Simulation summary

crystal  symmetry  case  theory  remark  formation energy E_f [eV]  lab value
diamond cubic Si  Fd-3m, cubic  neutral interstitial lithium atom (Li(i)), 54 atoms per supercell, pure elements as reference  r2SCAN  doubtful: it includes the strain energy of another functional's geometry  0.4  -
Zn2SSe  P3m1, trigonal  neutral zinc vacancy (V(Zn)) (site 1 of 6), 36 atoms per supercell, pure elements as reference  PET-OMat-S (machine-learned potential)  -  2.9  -
hP12-WB2  -  neutral boron vacancy (V(B)) (site 3 of 3), in the boron-rich limit, using a cell of 48 atoms  SevenNet-0 (machine-learned potential)  -  0.2  -
beta-Co  -  neutral vacancy (V(Co)), 27 atoms per supercell, pure elements as reference  PBE  doubtful: it includes the strain energy of another functional's geometry  1.6  Co (fcc, Fm-3m): vacancy formation energy 1.25 eV (polycrystal, 833 to 1333 K, inferred from quenched-in internal friction, attribution to single vacancies uncertain, quenching)